Compound, Symmetry, Case, Theory, Remark, Principal ²⁹Si hyperfine value (smallest in size) [MHz], Principal ²⁹Si hyperfine value (middle in size) [MHz], Principal ²⁹Si hyperfine value (largest in size) [MHz]
Si-I, -, "interstitial Pt, charge +1, spin 1/2, about C2h symmetry, nucleus: Si with 4 Si at 2.32 to 2.60 Å and 1 Pt at 2.41 Å, 2.6 Å from the atom with the most spin, mean of 4 alike", HSE06, probably depends on the cell's size; the isotropic part lacks core polarization, -2.15, 8.12, 8.49
low quartz (SiO2), -, "F–F complex (F_{i}–F_{i}), charge -1, spin 1/2, about C1 symmetry, nucleus: Si with 2 F at 1.66 to 1.70 Å and 4 O at 1.68 to 1.85 Å, 1.85 Å from the atom with the most spin", HSE06, "this charge is never the stable one; HSE06, which gave the structure, may spread the hole too far; the isotropic part lacks core polarization", 17.9, 18.0, 18.7
β-Si3N4, P63/m, "Ti on Si's site, charge -1, spin 1/2, about Cs symmetry, nucleus: Si with 4 N at 1.67 to 1.74 Å, 3.13 Å from the atom with the most spin", HSE06, the isotropic part lacks core polarization, -17.8, -18.0, -21.8
beta-SiC, -, "O–vacancy complex (O_{C}–v_{C}), 3C polytype, charge +1, spin 1/2, about Cs symmetry, nucleus: Si with 4 C at 1.88 to 1.91 Å, 3.06 Å from the atom with the most spin, mean of 2 alike", HSE06, the isotropic part lacks core polarization, -6.60, -6.78, -10.4